Simulation summary

compound	symmetry	case	theory	result
ScInO3	R3c, rhombohedral	-	PBEsol	mean electron mass 0.39 electron masses
BaCdSbF	P4/nmm, tetragonal	(100) facet, thickness t = 4.6 Å	r²SCAN+D3(BJ)	electron affinity 2.9 eV